PBEsol + Boltzmann transport with a constant mean free path predicts that Lu₂Ni₃Si₅ (space group Ibam, No. 72) (at the r2SCAN equilibrium geometry, lattice constants ordered c < a < b) (remark: the same calculation in r2SCAN missed its lab check) has an ordinary RH at 295 K (H ∥ a, low-field limit, negative if electron-like) of 7.71 ×10⁻¹⁰ m³/C, a low-field Hall coefficient R0 for H ∥ b at T = 295 K of 7.08 ×10⁻¹⁰ m³/C, a weak-field ordinary Hall constant at 295 K for a c-axis field (positive if hole-like) of 8.20 ×10⁻¹⁰ m³/C and a direction-averaged ordinary low-field Hall coefficient RH at 295 K (negative for electrons) of 7.66 ×10⁻¹⁰ m³/C.

HSE06 + Boltzmann transport with a constant relaxation time predicts that Ru₅Si₃ (space group Pbam, No. 55) (at the r2SCAN equilibrium geometry, lattice constants ordered c < a < b) (remark: the same calculation in r2SCAN missed its lab check on Hall coefficients for a constant mean free path; the mean Hall coefficient's sign depends on the scattering that is assumed; so anisotropic that a polycrystal's value can lie far from the mean) has an ordinary RH at 295 K (H ∥ a, low-field limit, negative if electron-like) of 0.859 ×10⁻¹⁰ m³/C, a low-field Hall coefficient R0 for H ∥ b at T = 295 K of 0.882 ×10⁻¹⁰ m³/C, a weak-field ordinary Hall constant at 295 K for a c-axis field (positive if hole-like) of -4.73 ×10⁻¹⁰ m³/C and a direction-averaged ordinary low-field Hall coefficient RH at 295 K (negative for electrons) of -0.997 ×10⁻¹⁰ m³/C.

r2SCAN + Boltzmann transport with a constant relaxation time gives ScGe (space group Cmcm, No. 63) (at the r2SCAN equilibrium geometry, lattice constants ordered c < a < b) (remark: this method missed its lab check on Hall coefficients for a constant mean free path; so anisotropic that a polycrystal's value can lie far from the mean) an ordinary RH at 295 K (H ∥ a, low-field limit, negative if electron-like) of -0.628 ×10⁻¹⁰ m³/C, a low-field Hall coefficient R0 for H ∥ b at T = 295 K of 4.88 ×10⁻¹⁰ m³/C, a weak-field ordinary Hall constant at 295 K for a c-axis field (positive if hole-like) of 9.80 ×10⁻¹⁰ m³/C and a direction-averaged ordinary low-field Hall coefficient RH at 295 K (negative for electrons) of 4.69 ×10⁻¹⁰ m³/C.

LAK + Boltzmann transport with a constant relaxation time predicts that MoSi2-type Zr₂Pd (space group I4/mmm, No. 139) (after r2SCAN structural relaxation) (remark: the same calculation in r2SCAN missed its lab check on Hall coefficients for a constant mean free path) has an ordinary RH at 295 K (H ∥ a, low-field limit, negative if electron-like) of 2.10 ×10⁻¹⁰ m³/C, a weak-field ordinary Hall constant at 295 K for a c-axis field (positive if hole-like) of -2.43 ×10⁻¹⁰ m³/C and a direction-averaged ordinary low-field Hall coefficient RH at 295 K (negative for electrons) of 0.588 ×10⁻¹⁰ m³/C.

PBEsol + Boltzmann transport with a constant relaxation time gives Li₂CuP (space group P6₃/mmc, No. 194) (after r2SCAN structural relaxation) (remark: the same calculation in r2SCAN missed its lab check on Hall coefficients for a constant mean free path; so anisotropic that a polycrystal's value can lie far from the mean) an ordinary RH at 295 K (H ∥ a, low-field limit, negative if electron-like) of -22.2 ×10⁻¹⁰ m³/C, a weak-field ordinary Hall constant at 295 K for a c-axis field (positive if hole-like) of 14.7 ×10⁻¹⁰ m³/C and a direction-averaged ordinary low-field Hall coefficient RH at 295 K (negative for electrons) of -9.89 ×10⁻¹⁰ m³/C.

LAK + Boltzmann transport with a constant relaxation time gives A15 Nb3Si (space group Pm-3n) (r2SCAN structure) (remark: the same calculation in r2SCAN missed its lab check on Hall coefficients for a constant mean free path; the lattice has imaginary phonons at 295 K in one or more functionals) an ordinary Hall coefficient R0 in the weak-field limit at 295 K (negative for electron-like carriers) of 0.865 ×10⁻¹⁰ m³/C.

LAK + Boltzmann transport with a constant relaxation time gives anti-CdI2-type Ti₂O (space group P3̄m1, No. 164) (after r2SCAN structural relaxation) (remark: the same calculation in r2SCAN missed its lab check on Hall coefficients for a constant mean free path; a component's sign depends on the scattering that is assumed) an ordinary RH at 295 K (H ∥ a, low-field limit, negative if electron-like) of -4.05 ×10⁻¹⁰ m³/C, a weak-field ordinary Hall constant at 295 K for a c-axis field (positive if hole-like) of -1.74 ×10⁻¹⁰ m³/C and a direction-averaged ordinary low-field Hall coefficient RH at 295 K (negative for electrons) of -3.28 ×10⁻¹⁰ m³/C.

RPBE + Boltzmann transport with electron-phonon scattering predicts that Li₂MgPb (space group Fm3̄m, No. 225) (remark: the same calculation in r2SCAN missed its lab check on Hall coefficients for a constant mean free path; the functionals disagree on the Hall coefficient's sign) has an ordinary Hall coefficient R0 in the weak-field limit at 295 K (negative for electron-like carriers) of -0.385 ×10⁻¹⁰ m³/C and a 295 K carrier Hall mobility (phonon scattering only) of 1.8 cm² V⁻¹ s⁻¹.